Simulation summary

formula & symmetry & system & functional & remark & result \\
\hline
PbCdGeO₄ & Pmc2₁, #26 & - & MN15-L & - & density of states within about 0.4 eV of the Fermi level 0.094 states/eV per atom \\
Zn₃Cd₂CuO₆ & R3, #146 & - & GGA-PBEsol & - & density of states within about 0.4 eV of the Fermi level 0.320 states/eV per atom; spin polarisation near the Fermi level -65.51 %; largest spin moment on one atom 0.558 μB \\
AgPd₃ & Cmmm, #65 & - & GGA-PBEsol & - & density of states within about 0.4 eV of the Fermi level 1.107 states/eV per atom \\
Cu₈NbTaTi₂ & C2/m, #12 & +2% biaxial strain parallel to (010) & HISS & - & density of states within about 0.4 eV of the Fermi level 0.298 states/eV per atom; energy relative to the unstrained cell 11.16 meV/atom; mean in-plane stress, positive in tension 6.429 GPa \\
Ta2NiAl3 & P63/mmc & - & SOGGA & - & density of states within about 0.4 eV of the Fermi level 0.446 states/eV per atom \\
SnNi₃N & Pm3̄m, #221 & - & r²SCAN & - & density of states within about 0.4 eV of the Fermi level 0.524 states/eV per atom; highest zone-centre vibration of the computed cell 535.3 cm⁻¹ \\
WNb₅ & Cmmm, #65 & - & revTPSS & - & density of states within about 0.4 eV of the Fermi level 1.221 states/eV per atom \\
Cu₂Co₂NiTa & Imm2, #44 & - & HSE & doubtful: the cell isn't fully relaxed & density of states within about 0.4 eV of the Fermi level 0.313 states/eV per atom; spin polarisation near the Fermi level 17.28 %; largest spin moment on one atom 1.859 μB; energy of mixing from TaNiCu4 and TaNiCo4 in the F-43m structure 35.86 meV/atom \\
In3Pt2 & C2/m & - & GGA-PBEsol & - & density of states within about 0.4 eV of the Fermi level 0.245 states/eV per atom; highest zone-centre vibration of the computed cell 188.8 cm⁻¹ \\
ZnAu₄Hf & P1̄, #2 & - & optB88-vdW & - & density of states within about 0.4 eV of the Fermi level 0.314 states/eV per atom \\
PbFe₂Ca₃O₉ & P3̄m1, #164 & - & r2SCAN+rVV10 & - & density of states within about 0.4 eV of the Fermi level 0.103 states/eV per atom; spin polarisation near the Fermi level 28.00 %; largest spin moment on one atom 2.568 μB \\
VS & P-6m2 & - & DFT-LDA & - & density of states within about 0.4 eV of the Fermi level 0.656 states/eV per atom \\
TiTe & Pnma & on the lattice of ZrTe & HISS & - & density of states within about 0.4 eV of the Fermi level 0.203 states/eV per atom \\
Au₄Sc₂YLaSi₄ & C2/m, #12 & - & HSE & - & density of states within about 0.4 eV of the Fermi level 0.344 states/eV per atom \\
Mo3AlGa2Sb3 & Fmm2 & - & r²SCAN & - & density of states within about 0.4 eV of the Fermi level 0.171 states/eV per atom; highest zone-centre vibration of the computed cell 328.5 cm⁻¹; energy of mixing from MoAlSb and MoGaSb in the I4mm structure 1.879 meV/atom \\
PtPd4Bi & C2/m & - & LDA (VWN) & - & density of states within about 0.4 eV of the Fermi level 0.787 states/eV per atom \\